Compound; Symmetry; System; measured; Functional; Independent-particle refractive index in the long-wavelength limit; Independent-particle birefringence Δn in the long-wavelength limit
wurtzite zinc(II) oxide; P6_3mc, hexagonal; gap: G0W0, wavelength: 589, thickness: 500; refractive index 2.02 (hexagonal, anisotropic), size of the birefringence 0.016 (zincite, at 589 nm, natural crystal, 99.63% ZnO); r2SCAN with independent particles and G0W0's gap, at long wavelengths; 1.91; 0.010
LiGeSbTe3; P3m1, trigonal; gap: own, wavelength: 589, thickness: 500; -; r2SCAN+rVV10 with independent particles and r2SCAN+rVV10's gap, at long wavelengths; 5.24; 0.516
KVMoO6; Cc; gap: HSE06, wavelength: 589, thickness: 500; -; r2SCAN with independent particles and HSE06's gap, at long wavelengths; 2.16; 0.191
NaAgS; P4/nmm; gap: G0W0, wavelength: 589, thickness: 500; -; r2SCAN with independent particles and G0W0's gap, at long wavelengths; 2.37; 0.038
NaCa3SnSb; Pmn21; gap: G0W0, wavelength: 700, thickness: 500; -; r2SCAN with independent particles and G0W0's gap, at long wavelengths; 3.19; 0.073
KLiBe2F6; I4; gap: HSE06, wavelength: 589, thickness: 500; -; r2SCAN+rVV10 with independent particles and HSE06's gap, at long wavelengths; 1.31; 0.003
cesium hexafluoroarsenate (CsAsF6); R-3, rhombohedral; gap: HSE06, wavelength: 150, thickness: 500; -; r2SCAN with independent particles and HSE06's gap, at long wavelengths; 1.43; 0.005
Hg2B5O9Cl·H2O; P1, triclinic; gap: HSE06, wavelength: 532, thickness: 500; -; PBEsol with independent particles and HSE06's gap, at long wavelengths; 1.86; 0.113
ZnP5S3; P-1, triclinic; gap: HSE06, wavelength: 589, thickness: 500; -; r2SCAN+rVV10 with independent particles and HSE06's gap, at long wavelengths; 2.83; 0.568
Na2AgAs; Cmcm, orthorhombic; gap: HSE06, wavelength: 589, thickness: 500; -; r2SCAN+rVV10 with independent particles and HSE06's gap, at long wavelengths; 3.14; 0.798
K3Si3B2O10Cl; P1; gap: HSE06, wavelength: 589, thickness: 500; -; r2SCAN with independent particles and HSE06's gap, at long wavelengths; 1.58; 0.014
NaInZrBr6; R3, rhombohedral; gap: HSE06, wavelength: 589, thickness: 500; -; r2SCAN with independent particles and HSE06's gap, at long wavelengths; 2.10; 0.130